Calculated properties

* bixbyite In2O3, C–H defect pair (C_O–H_i), charge 0, spin 1/2, about C1 symmetry, nucleus: In with 5 O at 2.12 to 2.22 Å, 1 H at 2.21 Å and 1 C at 2.48 Å, 2.48 Å from the atom with the most spin: HSE06 (remark: this charge is never the stable one; the isotropic part lacks core polarization) ¹¹⁵In isotropic hyperfine constant 34.1 MHz, b(¹¹⁵In) (A∥ = a + 2b) 23.4 MHz